## HfZrLi2 [P4mm]
DFT-HSE06 results
remark: without LO-TO splitting
highest Γ-point phonon frequency: 339 1/cm

## Ba2CaCl6 [P-62m, hexagonal]
DFT-r2SCAN results
volume: 26.8 Å³ per atom

## Sr2LaFe3O9 [P-3m1, trigonal]
MACE-MPA-0 (machine-learned potential) results
volume: 12.1 Å³ per atom

## SrPd2As2 [I4/mmm]
PBEsol+DMFT results
largest long-lived d-shell local moment in the paramagnetic state: 0.015 Bohr magnetons
maximum instantaneous local moment of a d shell: 0.700 Bohr magnetons
ratio of the quasiparticle effective mass to the band mass: 1.022

## PtAg3 [Pm-3m, cubic], +3% uniaxial strain along [111], other dimensions held
r2SCAN+SOC results
density of states N(E) averaged over approximately EF ± 0.2 eV: 0.298 states/eV per atom
average electron speed at the Fermi level: 9.016 10⁵ m/s
strain-induced change in total energy: 9.090 meV atom⁻¹
σ (uniaxial, tension positive): 5.594 GPa

## LaCo [Cmcm, orthorhombic]
DFT-r2SCAN results
density of states N(E) averaged over approximately EF ± 0.4 eV: 0.642 states/eV per atom
degree of spin polarisation around EF: 10.00 %
largest single-site spin moment (m_max): 1.252 Bohr magnetons

## TaMo4VC3 [P3m1, trigonal]
DFT-HSE06 results
remark: doubtful: it includes the strain energy of another functional's geometry
formation enthalpy: -0.31 eV/atom

## TaW2 [Fd-3m], on the lattice of TaV2
DFT-r2SCAN results
resistivity ρ at 300 K: 55.8 μΩ cm

## POFCl2 [P21/c, monoclinic]
HSE06+D3(BJ) results
lowest Γ-point phonon frequency excluding acoustic modes (imaginary reported as negative): 25.78 1/cm

## Ti4Zn [I4/mmm, tetragonal]
DFT-PBEsol results
elastic tensor component C33: 154.3 GPa
elastic tensor component C44: 64.87 GPa
orientationally averaged unscreened plasma frequency: 3.773 eV
Drude plasma frequency for light polarized in the basal plane: 4.103 eV
free-carrier plasma energy in the c direction: 3.008 eV
(ρλ)_avg over directions: 10.18 10⁻¹⁶ Ω m²

## Ga3AsBi2 [P3m1]
DFT-HSE06 results
volume: 28.9 Å³ per atom

## Si2O3 [P21/c, monoclinic]
DFT-r2SCAN results
lowest Γ-point phonon frequency excluding acoustic modes (imaginary reported as negative): -99.88 1/cm